r²SCAN+rVV10 gives a neutral Bi vacancy defect in NaBiS2 (space group C2/c) a ΔM_tot per vacancy of 0.72 μB. r2SCAN meta-GGA predicts that SrCa4O5 (space group I4/m) has a shear modulus G of 75 GPa and an E of 184 GPa.